Simulation summary

sinoite (Si2N2O), Al-P pair (Al_Si–P_Si), charge +1, spin 1/2, about C1 symmetry, nucleus: Si with 1 O at 1.62 Å and 3 N at 1.70 to 1.76 Å, 1.76 Å from the atom with the most spin
functional: HSE06
remark: the isotropic part lacks core polarization
Si-29 contact hyperfine constant: 25.2 MHz
²⁹Si dipolar hyperfine coupling T (A∥ = a_iso + 2T): 0.19 MHz

zinc-blende GaAs (F-43m), interstitial Ta, in its lowest form at each charge
functional: HSE06
(+1/0) charge transition level above the VBM at -1.5% hydrostatic volume change: 1.280 eV
charge transition level ε(+1/0) relative to the VBM at -2% biaxial strain in the (001) plane, most favorable defect orientation: 1.209 eV
thermodynamic transition level (+1/0) relative to the valence band maximum, uniaxial stress along [110] giving -1% strain, energetically preferred orientation: 1.222 eV